DFT results

r²SCAN+rVV10 predicts that a top Ga atom (originally bonded to 3 O) carrying 3 Cl and 2 CH3CN (the surface has 3 H on its O atoms) on clean (010)-oriented β-Ga2O3 slab (1.37 nm² surface cell) (remark: a state may be metastable; the surface is metastable, as it has a lower form) has a q_Bader(Ga) of 1.87 e, a sum of the Bader charges of the ligands of -1.70 e, a Ga atom outward displacement of 2.26 Å, a d_min(Ga–surface) of 1.88 Å and a CN of Ga to the surface (remaining bonds, excluding ligands) of 1.